Simulation summary

Formula, Case, Theory, Remark, Isotropic ⁶⁷Zn hyperfine coupling [MHz], Principal ⁶⁷Zn hyperfine value (smallest in size) [MHz], Principal ⁶⁷Zn hyperfine value (middle in size) [MHz], Principal ⁶⁷Zn hyperfine value (largest in size) [MHz]
amorphous In-Ga-Zn-O (In:Ga:Zn = 3:2:1), "Zn atom (neighbours O at 1.93, 1.99, 2.01 and 2.12 Å; H at 1.68 Å; nearest metal In at 3.06 Å; 1.68 Å from the defect) at interstitial H (charge 0; as H on metal; nearest metals Zn at 1.7 Å, Ga at 2.5 Å, In at 2.8 Å, Ga at 2.9 Å and In at 2.9 Å)", LAK on r²SCAN geometries, a learned potential made the glass; the isotropic part lacks core polarization; this form is never the stable one in HSE06, -66.1, -43.4, -64.6, -90.2
amorphous In-Ga-Zn-O (In:Ga:Zn = 5:1:6), "Zn atom (neighbours O at 1.96, 1.99, 2.08 and 2.17 Å; H at 1.68 Å; nearest metal In at 2.96 Å; 1.68 Å from the defect) at interstitial H (charge 0; as H on metal; nearest metals Zn at 1.7 Å, Zn at 2.0 Å, Zn at 2.5 Å, In at 2.6 Å and Zn at 3.0 Å)", LAK on r²SCAN geometries, a learned potential made the glass; the structure isn't a minimum in HSE06; the isotropic part lacks core polarization; this form is never the stable one in HSE06, -38.5, -18.8, -44.3, -52.3